Computed values

Compound & Case & Functional & Remark & Result \\
\hline
bare Pt(111) & acetylacetone (enol) adsorbed, 1.07 nm² cell & transition-state theory on optB88-vdW//r2SCAN+rVV10 & not checked against measurements; its electronic state is in doubt & Arrhenius activation energy of molecular desorption (250 °C) 1.09 eV; log10 of the rate constant of molecular desorption in s⁻¹ (150 °C) 6.5; log10 of the rate constant of molecular desorption in s⁻¹ (250 °C) 9.0; log10 of the rate constant of molecular desorption in s⁻¹ (350 °C) 10.6; log10 of the rate constant of molecular desorption in s⁻¹ (450 °C) 11.8 \\
SiN* → N* + Si* step on silicon-terminated CoSi$_2$(111) & - & r2SCAN+rVV10//rev-vdW-DF2 & not checked against measurements; the surface itself rearranges & reaction energy (each species adsorbed separately) 0.72 eV \\